First-principles data

- SrTi4As6O24 [R-3]: DFT (r2SCAN) net moment 0.00 μB per atom
- lithium calcium yttrium oxide (LiCa2YO4) [I41/amd]: DFT (r2SCAN) net moment 0.00 μB per atom
- magnesium vanadium oxide (Mg3V2O5) [C2/m]: r2SCANh net moment 0.00 μB per atom
- Ru4Cu [P-3m1]: DFT (r2SCAN) net moment 0.00 μB per atom
- LaY2In3O9 [Pnma]: hybrid DFT (HSE06) net moment 0.00 μB per atom
- Mg4NiRh6Bi6 [Im-3m]: r2SCAN+rVV10 net moment 0.00 μB per atom
- Cs2B3C13 [Cmmm]: DFT (r2SCAN) net moment 0.00 μB per atom
- cesium tin germanide (CsSn2Ge3) [C2/m]: DFT (r2SCAN) net moment 0.00 μB per atom
- MgBaPF [P4/nmm]: hybrid DFT (HSE06) net moment 0.00 μB per atom
- scandium niobium sulfide (Sc4Nb20S41) [R3m]: r2SCAN+rVV10 (remark: the magnetic order is undecided) net moment 0.03 μB per atom
- aluminum tantalum telluride (AlTa4Te4) [Pbam]: r2SCAN+rVV10 net moment 0.00 μB per atom
- magnesium niobium carbide (Mg2Nb2C) [P-3m1]: DFT (r2SCAN) net moment 0.00 μB per atom
- vanadium nitride (V5N6) [P63/mcm]: DFT (r2SCAN) (remark: the magnetic order is undecided) net moment 0.09 μB per atom
- nickel platinum silicide (Ni2Pt4Si3) [I4/mmm]: DFT (r2SCAN) net moment 0.00 μB per atom
- TbRhAl2 [Cmcm]: DFT (r2SCAN) (remark: 4f moments left out) net moment 0.00 μB per atom
- bismuth magnesium aluminum telluride (BiMg4Al5Te10) [P1]: r2SCAN+rVV10 net moment 0.00 μB per atom